First-principles data

According to GLLB-SC, Sc2InGaO6 (space group R3) (-1.5% biaxial strain in the (0001) plane) has a conduction-band effective mass of 0.51 m_e.

At the r2SCAN+D3(BJ) level, Ga2BN3 (space group R3) shows a conduction-band effective mass of 0.33 m_e.

According to PBEsol, Sc2GaAlS6 (space group R3) has a conduction-band effective mass of 1.05 m_e.

According to PBEsol, GaIn3O6 (space group R3) has a conduction-band effective mass of 0.16 m_e.

According to PBEsol, a 2D form of ordered Zn0.5Hg0.5Br2 (under an in-plane biaxial strain of +1.2%) has a conduction-band effective mass of 0.44 m_e.

According to PBE+D3(BJ), BeCd4Zn3Te8 (space group Pm) (+2% biaxial strain in the (100) plane, other dimensions held) has a conduction-band effective mass of 0.10 m_e.

According to WC, ordered In0.25Ga0.75P (space group P3m1) has a conduction-band effective mass of 0.15 m_e.

According to PBE, CsRbSiBrI5 (space group Imm2) ((001) in-plane biaxial strain of +1.6%) has a conduction-band effective mass of 0.40 m_e.